Simulation summary

Q: What does rev-vdW-DF2 give for adsorbed RhO(hfac) on rhodium (211) (hfac: hexafluoroacetylacetonate)?
A: The largest C-F bond length inside the adsorbate is 1.36 Å.

Task: estimate the rev-vdW-DF2 result for Al(hfac)(CH3) adsorbed on Al-terminated θ-CuAl2(001) (hfac: hexafluoroacetylacetonate).
Answer: largest C-F bond length inside the adsorbate 1.37 Å

Task: estimate the rev-vdW-DF2 result for Ru(hfac)2 adsorbed on Ru(0001) (hfac: hexafluoroacetylacetonate).
Answer: largest C-F bond length inside the adsorbate 1.38 Å